First-principles data

[PBEsol] AlCa₂Zn₇ [P4̄m2]: compression modulus = 65 GPa
[r²SCAN] K2CdZnF6 [P4/mmm]: compression modulus = 74 GPa
[r²SCAN] LiO₆RuSr₃ [R3̄c]: compression modulus = 106 GPa
[r²SCAN] Cu₄Mo₅O₁₇ [P1̄]: compression modulus = 86 GPa